First-principles data

| Crystal | Symmetry | Case | Method | Remark | Distance between Sn and its nearest neighbor As in the 0 charge state [angstrom] | Sn dopant offset from the lattice site at q = 0 [angstrom] |
|---|---|---|---|---|---|---|
| ordered In0.25Al0.75As | P-43m | Sn_Al, chemically ordered alloy | DFT (r2SCAN) | this charge state isn't settled | 2.70 | 0.02 |